DFT results

[HSEsol] BaAl2Ga2O7 (P63/m, #176), 4.5 GPa: stiffness matrix element C33 = 356.6 GPa, stiffness matrix element C44 = 82.24 GPa, Poisson's ratio (Hill) = 0.301, polycrystalline longitudinal elastic wave velocity v_l = 7.558 km/s, shear sound speed (polycrystalline) = 4.032 km/s, Θ_D (elastic) = 591.7 K
[r2SCAN] KCdCl2Br (P4/mmm, #123): stiffness matrix element C33 = 58.72 GPa, stiffness matrix element C44 = 10.00 GPa, Poisson's ratio (Hill) = 0.316, polycrystalline longitudinal elastic wave velocity v_l = 3.940 km/s, shear sound speed (polycrystalline) = 2.046 km/s, Θ_D (elastic) = 220.2 K
[PBEsol] Pt5Cu (P4/mmm, #123): stiffness matrix element C33 = 316.5 GPa, stiffness matrix element C44 = 80.06 GPa, Poisson's ratio (Hill) = 0.379, polycrystalline longitudinal elastic wave velocity v_l = 4.248 km/s, shear sound speed (polycrystalline) = 1.873 km/s, Θ_D (elastic) = 258.5 K
[PBEsol] Nb5MnAu4 (P4/mmm, #123): stiffness matrix element C33 = 269.0 GPa, stiffness matrix element C44 = 61.59 GPa, Poisson's ratio (Hill) = 0.382, polycrystalline longitudinal elastic wave velocity v_l = 4.503 km/s, shear sound speed (polycrystalline) = 1.968 km/s, Θ_D (elastic) = 260.3 K
[PBEsol] Ga6C3N2 (R-3m, #166): stiffness matrix element C33 = 297.4 GPa, stiffness matrix element C44 = 80.66 GPa, Poisson's ratio (Hill) = 0.249, polycrystalline longitudinal elastic wave velocity v_l = 6.786 km/s, shear sound speed (polycrystalline) = 3.921 km/s, Θ_D (elastic) = 565.1 K
[r2SCAN] Ta4C3P (R-3m, #166), at the lattice parameters of Zr4C3P: stiffness matrix element C33 = 280.3 GPa, stiffness matrix element C44 = 60.34 GPa, Poisson's ratio (Hill) = 0.259, polycrystalline longitudinal elastic wave velocity v_l = 4.535 km/s, shear sound speed (polycrystalline) = 2.586 km/s, Θ_D (elastic) = 352.0 K
[r2SCAN] Mo4AlSn (I422, #97): stiffness matrix element C33 = 303.6 GPa, stiffness matrix element C44 = 69.11 GPa, Poisson's ratio (Hill) = 0.395
[SOGGA] Ca2MgZnN (P4/mmm, #123): stiffness matrix element C33 = 116.8 GPa, stiffness matrix element C44 = 42.46 GPa, Poisson's ratio (Hill) = 0.223, polycrystalline longitudinal elastic wave velocity v_l = 5.978 km/s, shear sound speed (polycrystalline) = 3.572 km/s, Θ_D (elastic) = 433.9 K
[PBEsol] MgZrCoRh (P-42m), on the lattice of MgZrRuRh: stiffness matrix element C33 = 193.8 GPa, stiffness matrix element C44 = 61.31 GPa, Poisson's ratio (Hill) = 0.296, polycrystalline longitudinal elastic wave velocity v_l = 5.228 km/s, shear sound speed (polycrystalline) = 2.814 km/s, Θ_D (elastic) = 372.9 K
[r2SCAN] Ni5GaP (P4/mmm, #123), at the lattice parameters of Pd5GaP: stiffness matrix element C33 = 73.41 GPa, stiffness matrix element C44 = 29.34 GPa, Poisson's ratio (Hill) = 0.128, polycrystalline longitudinal elastic wave velocity v_l = 3.503 km/s, shear sound speed (polycrystalline) = 2.288 km/s, Θ_D (elastic) = 304.4 K
[PBEsol] CsFe2P2 (I4/mmm, #139): stiffness matrix element C33 = 72.77 GPa, stiffness matrix element C44 = 28.20 GPa, Poisson's ratio (Hill) = 0.233, polycrystalline longitudinal elastic wave velocity v_l = 4.601 km/s, shear sound speed (polycrystalline) = 2.715 km/s, Θ_D (elastic) = 331.7 K
[PBEsol] Y4AuZn (P4/mmm, #123): stiffness matrix element C33 = 73.07 GPa, stiffness matrix element C44 = 35.63 GPa, Poisson's ratio (Hill) = 0.292, polycrystalline longitudinal elastic wave velocity v_l = 3.689 km/s, shear sound speed (polycrystalline) = 1.999 km/s, Θ_D (elastic) = 225.9 K
[r2SCAN] AgCrRh2 (P4/mmm, #123) (remark: doubtful: a missing or small moment may come from starting with too little spin, or none): stiffness matrix element C33 = 256.8 GPa, stiffness matrix element C44 = 85.05 GPa
[HSE06] LaSc2ZnN (P4/mmm): stiffness matrix element C33 = 189.8 GPa, stiffness matrix element C44 = 50.43 GPa, Poisson's ratio (Hill) = 0.245, polycrystalline longitudinal elastic wave velocity v_l = 5.622 km/s, shear sound speed (polycrystalline) = 3.265 km/s, Θ_D (elastic) = 396.0 K
[HSE06] SrCaNI (R-3m): stiffness matrix element C33 = 91.08 GPa, stiffness matrix element C44 = 25.29 GPa, Poisson's ratio (Hill) = 0.248, polycrystalline longitudinal elastic wave velocity v_l = 4.451 km/s, shear sound speed (polycrystalline) = 2.576 km/s, Θ_D (elastic) = 291.8 K
[PBEsol] TaNi6Sb (P4/mmm, #123): stiffness matrix element C33 = 285.5 GPa, stiffness matrix element C44 = 88.91 GPa, Poisson's ratio (Hill) = 0.324, polycrystalline longitudinal elastic wave velocity v_l = 5.392 km/s, shear sound speed (polycrystalline) = 2.751 km/s, Θ_D (elastic) = 398.6 K